Simulation summary

V_O near the interface of SiO2 on Si0.75Ge0.25(110), Si0.75Ge0.25 lattice-matched in plane to Si, at a depth of 3.4 Å in amorphous SiO2 from interface 2, 2-fold coordinated by Si; DFT (r2SCAN) (remark: one site in one model; one charge is only metastable; the carrier is trapped on other atoms nearby; its rebonding leaves an atom further out short of a bond; the same calculation in HSE06 missed its lab check); energy of the +2/+1 transition level relative to the valence-band edge of Si0.75Ge0.25: -0.02 eV; energy of the +1/0 transition level relative to the valence-band edge of Si0.75Ge0.25: -1.23 eV
interstitially incorporated Ge close to where the HfO2/SiO2 stack meets a strained Si0.75Ge0.25(001) layer pseudomorphic to Si, 7.0 Å into the Si0.75Ge0.25 from interface 4, the lower (001) face of Si0.75Ge0.25 against SiO2, bonded to 2 Ge + 4 Si at charge +2, bonded to 3 Si at charge -2; TASK (remark: one site in one model; one charge is only metastable; not converged with the cell's size; the same calculation in HSE06 missed its lab check); energy of the -1/-2 transition level relative to the valence-band edge of Si0.75Ge0.25: 1.13 eV
Si vacancy near the pseudomorphic Si0.75Ge0.25/Si(001) interface, 3.4 Å from interface 1 on the Si0.75Ge0.25 side; HISS (remark: one site in one model; a nearby site is lower; a lower state of another sort isn't counted; the same calculation in HSE06 missed its lab check); energy of the +1/0 transition level relative to the valence-band edge of Si0.75Ge0.25: 0.04 eV; energy of the 0/-2 transition level relative to the valence-band edge of Si0.75Ge0.25: 0.61 eV